compound  space group  system  method  remark  result
ruthenium monosilicide  Pm-3m  bromine at an interstitial site, most stable site, Br next to 2 Si and 4 Ru, host Si displaced off the lattice sites, Br taken from HBr with release of H2  r2SCAN meta-GGA  not checked against measurements; the small cell strains the interstitial, raising its energy  solution energy without ZPE correction 11.41 eV; E_sol (with ZPE) 11.43 eV
single interstitial Ga atom in a-WO3  -  charge +3, Fermi level at mid-gap, mean over cells' lowest sites  DD-PBE0 on r²SCAN geometries  not checked against measurements; a learned potential made the glass; the glass settled further in some cells  dissolution energy with respect to a free Ga atom -9.11 eV
ZrSi2  Cmcm  Mn on Si's site, the lowest of the inequivalent sites, rich limits set by the pure elements or spontaneous vacancies, ignoring other compounds  PBEsol on r²SCAN geometries  not checked against measurements  defect formation energy of dissolved Mn, Zr-rich chemical potentials, bulk Mn reference 0.17 eV; defect formation energy of dissolved Mn, Si-rich chemical potentials, bulk Mn reference 1.31 eV
WC  P-6m2  In on W's site, rich limits set by the pure elements or spontaneous vacancies, ignoring other compounds  RPBE on r²SCAN geometries  not checked against measurements  defect formation energy of dissolved In, W-rich chemical potentials, bulk In reference 5.93 eV; defect formation energy of dissolved In, C-rich chemical potentials, bulk In reference 5.53 eV
AlMo3  Pm-3n  palladium substitutional on aluminum  optB86b-vdW on r²SCAN geometries  not checked against measurements  heat of solution of palladium (references: bulk Pd and bulk Al) 1.25 eV
Ta5N6  P63/mcm  palladium substitutional on tantalum, the lowest of the inequivalent sites  PBEsol on r²SCAN geometries  not checked against measurements  heat of solution of palladium (references: bulk Pd and bulk Ta) 3.77 eV
single interstitial Rh atom in a-Sc2O3  -  charge 0, mean over cells' lowest sites  DD-PBE0 on r²SCAN geometries  not checked against measurements; a learned potential made the glass; the glass settled further in some cells  dissolution energy with respect to a free Rh atom -2.08 eV
RhSi  Pnma  interstitial Cr  PBEsol on r²SCAN geometries  not checked against measurements  heat of solution of Cr from bulk chromium 3.47 eV
NbSi2  P6222  interstitial V  optB86b-vdW on r²SCAN geometries  not checked against measurements  heat of solution of V from bulk vanadium 3.21 eV
TaN  P-6m2  Sc on Ta's site  r2SCAN meta-GGA  not checked against measurements  heat of solution of scandium (references: bulk Sc and bulk Ta) -0.07 eV
titanium diboride  P6/mmm  fluorine at an interstitial site, most stable site, F next to 1 B and 3 Ti, F taken from HF with release of H2  RPBE on rescaled r²SCAN geometries  not checked against measurements  solution energy without ZPE correction 6.84 eV; ZPE-corrected solution energy (ZPE from r2SCAN) 6.83 eV
diniobium nitride  P-31m  indium at an interstitial site  r2SCAN meta-GGA  not checked against measurements; a lower, disordered structure isn't counted; it pushes an atom of N off its site  heat of solution of In from bulk indium 8.50 eV
VN  P-6m2  Pt on V's site  r2SCAN meta-GGA  not checked against measurements  heat of solution of platinum (references: bulk Pt and bulk V) 6.39 eV
niobium trialuminide  I4/mmm  cadmium substitutional on niobium, rich limits set by the pure elements or spontaneous vacancies, ignoring other compounds  PBEsol on r²SCAN geometries  not checked against measurements  defect formation energy of dissolved Cd, Nb-rich chemical potentials, bulk Cd reference 3.29 eV; defect formation energy of dissolved Cd, Al-rich chemical potentials, bulk Cd reference 1.59 eV
single interstitial Pt atom in a-Ru50Ta50  -  relaxed from the largest voids, mean over sites  r2SCAN meta-GGA  not checked against measurements; a learned potential made the glass  insertion energy relative to bulk Pt -0.52 eV; solution energy at the easiest hop's saddle against bulk Pt 0.90 eV
single interstitial Cu atom in a-TaC  -  relaxed from the largest voids, mean over sites  RPBE on r²SCAN geometries  not checked against measurements; a learned potential made the glass; an estimate, as the glass settled further at some sites; the glass settled further at some sites  insertion energy relative to bulk Cu 0.05 eV
titanium monosilicide  Pnma  tungsten substitutional on titanium, rich limits set by the pure elements or spontaneous vacancies, ignoring other compounds  RPBE on r²SCAN geometries  not checked against measurements  defect formation energy of dissolved W, Ti-rich chemical potentials, bulk W reference 1.46 eV; defect formation energy of dissolved W, Si-rich chemical potentials, bulk W reference -0.02 eV
silver  Fm-3m  substitutional lanthanum  RPBE on r²SCAN geometries  not checked against measurements  heat of solution of La from bulk lanthanum -0.08 eV
tantalum hemicarbide  P-3m1  germanium substitutional on tantalum, rich limits set by the pure elements or spontaneous vacancies, ignoring other compounds  optB86b-vdW on r²SCAN geometries  not checked against measurements  defect formation energy of dissolved Ge, Ta-rich chemical potentials, bulk Ge reference 3.22 eV; defect formation energy of dissolved Ge, C-rich chemical potentials, bulk Ge reference 2.23 eV
amorphous SiO2 of ordinary density, built by bond switching  -  one HCl molecule, at one cell's lowest site, centred 3.18 Å from the nearest atom of the undisturbed glass, closest contact H to O 1.93 Å  rev-vdW-DF2 on r²SCAN+rVV10 geometries  not checked against measurements; the glass is a bond-switching model  solution energy (relative to the free gas, negative if bound) -0.39 eV
AlTa2C  P63/mmc  indium substitutional on tantalum  r2SCAN meta-GGA  not checked against measurements  heat of solution of indium (references: bulk In and bulk Ta) 3.50 eV
interstitial Y atom in hydrogenated amorphous carbon (a-C:H) containing 36 at.% H  -  charge +2, Fermi level at mid-gap, mean over cells' lowest sites  PBEsol on r²SCAN geometries  not checked against measurements; the glass is a bond-switching model; charge or spin leaves the guest in some cells; the glass settled further in some cells  insertion energy relative to bulk Y 1.57 eV; dissolution energy with respect to a free Y atom -3.05 eV
NbC  Fm-3m  F trapped at a vacancy of Nb, F next to 5 Nb and 7 C, host C displaced off the lattice sites, including the vacancy's formation, F taken from HF with release of H2, removed Nb referred to the pure element  PBEsol on rescaled r²SCAN geometries  not checked against measurements; the defect's cell may have distorted, which slightly raises its energy  solution energy without ZPE correction 5.61 eV; ZPE-corrected solution energy (ZPE from r2SCAN) 5.54 eV
single interstitial Ge atom in a-TiO2  -  charge +4, Fermi level at mid-gap, mean over cells' lowest sites  r2SCAN meta-GGA  not checked against measurements; a learned potential made the glass  insertion energy relative to bulk Ge -3.32 eV; dissolution energy with respect to a free Ge atom -7.20 eV